1. chalcopyrite SnMgSb2(110), thickness t = 6.9 Å: HISS theoretical band gap 0.78 eV
2. Al4Ir5W (P4/mmm): PBEsol theoretical band gap 0.00 eV
3. Sc4FeCo3 (I4/mmm), (100) surface, 6.5 Å film: r2SCAN theoretical band gap 0.00 eV
4. SnNbY(100) (P4/nmm), thickness t = 4.2 Å: rev-vdW-DF2 theoretical band gap 0.00 eV
5. Sn2Cu3Pd4(001) (C2/m), thickness t = 15.9 Å: HSE06 theoretical band gap 0.00 eV
6. Ga4In6AsP5Sb4 (C2): PBEsol (remark: doubtful: it relaxed to a cell whose proportions differ from the given one's by over 8%) theoretical band gap 0.00 eV
7. Li3AlGa2O6 (Cm), (010) surface, 4.6 Å film: HSE12 theoretical band gap 4.42 eV
8. ZrRb2Cl2I4 (C2/m): HSE06 theoretical band gap 2.94 eV
9. Hf3Se4Te2 (C2/m), sheet, 2 layers: r2SCAN+D3(BJ) theoretical band gap 0.30 eV
10. PdLa3 (Cmcm): HSE12 theoretical band gap 0.00 eV
11. rock-salt SrPo(001), thickness t = 10.1 Å: HISS+SOC theoretical band gap 1.94 eV
12. kermesite (Sb2OS2): vdW-DF3-opt2 theoretical band gap 1.19 eV